Computed values

Calculations on SrCo₂Ge₂ in I4/mmm with MACE-MPA-0 (machine-learned potential) yield a frequency of the lowest Γ-point optical mode (negative values denote imaginary frequencies) of 116.1 1/cm.
Calculations on Sr2Cu2SiGe in P-6m2 with HSE06 yield a frequency of the lowest Γ-point optical mode (negative values denote imaginary frequencies) of 73.80 1/cm.
Calculations on ordered Cd₀.₂₅Zn₀.₇₅O in R3m (-0.8% (11-20) biaxial strain) with r2SCAN yield a frequency of the lowest Γ-point optical mode (negative values denote imaginary frequencies) of 38.14 1/cm.
Calculations on CsLi₂VO₄ in I-42m with PBEsol yield a frequency of the lowest Γ-point optical mode (negative values denote imaginary frequencies) of -42.00 1/cm, an average high-frequency dielectric constant of 3.415, a directionally averaged long-wavelength refractive index of 1.848 and an optical anisotropy Δn (ne − no) of 0.034.
Calculations on Cs₂RbAlF₆ in R-3 (keeping the Cs₂RbRhF₆ lattice) with r2SCAN yield a frequency of the lowest Γ-point optical mode (negative values denote imaginary frequencies) of 53.04 1/cm, an average high-frequency dielectric constant of 2.107, a directionally averaged long-wavelength refractive index of 1.451 and an optical anisotropy Δn (ne − no) of 0.000.
Calculations on KNaCdS2 in I-4m2 with LDA yield a frequency of the lowest Γ-point optical mode (negative values denote imaginary frequencies) of 62.11 1/cm.
Calculations on Hf₅Ga₂C₃ in R-3m with PBEsol yield a frequency of the lowest Γ-point optical mode (negative values denote imaginary frequencies) of 47.81 1/cm.
With MACE-MPA-0 (machine-learned potential), we obtain for YbHgSn in P6₃mc (under biaxial strain of +2% in the (0001) plane, other dimensions fixed) a frequency of the lowest Γ-point optical mode (negative values denote imaginary frequencies) of 50.76 1/cm.
Calculations on LaPdNiP₂ in I-4m2 with PBEsol yield a frequency of the lowest Γ-point optical mode (negative values denote imaginary frequencies) of 93.61 1/cm, a basal-plane ρe-ph at room temperature of 33.35 micro-ohm cm, a phonon contribution to the c-axis resistivity at room temperature of 19.69 micro-ohm cm, an electron-phonon interaction constant lambda of 0.371 and a mean free path of electrons at room temperature of 6.552 nm.
Calculations on RbCa₂Cl₅ in Immm (P = 1.5 GPa) with r2SCAN yield a frequency of the lowest Γ-point optical mode (negative values denote imaginary frequencies) of 56.88 1/cm, an average high-frequency dielectric constant of 2.822 and a directionally averaged long-wavelength refractive index of 1.680.
Calculations on Ti₃Pt₄ in I4/mmm (-0.8% [100] uniaxial strain) with r2SCAN yield a frequency of the lowest Γ-point optical mode (negative values denote imaginary frequencies) of 63.08 1/cm.
With r²SCAN+rVV10, we obtain for Sn₂TiS₃Se₃ in P3m1 a frequency of the lowest Γ-point optical mode (negative values denote imaginary frequencies) of 20.46 1/cm.
Calculations on Au₂HgSiSSe₃ in Cm with PET-OMAD-S (machine-learned potential) yield a frequency of the lowest Γ-point optical mode (negative values denote imaginary frequencies) of 23.70 1/cm.
Calculations on Ca2SrCl6 in P-62m (on the lattice of Ca2SrBr6) with MACE-MPA-0+D3(BJ) (machine-learned potential) yield a frequency of the lowest Γ-point optical mode (negative values denote imaginary frequencies) of -104.6 1/cm.
Calculations on MoCu₄Al₃ in P4/mmm (keeping the MoRu₄Al₃ lattice) with HSE06 yield a frequency of the lowest Γ-point optical mode (negative values denote imaginary frequencies) of 15.57 1/cm.
With r2SCAN, we obtain for Pt₄Au in I4/m a frequency of the lowest Γ-point optical mode (negative values denote imaginary frequencies) of 86.80 1/cm.